Calculated properties

PBEsol gives titanium grain boundary diffusion in fcc aluminum at the Σ9 (221)[1-10] symmetric tilt GB (remark: the same calculation in r2SCAN missed its lab check) a segregation energy referenced to the solute's lowest-energy site in bulk Al (negative values favor segregation) of 0.09 eV.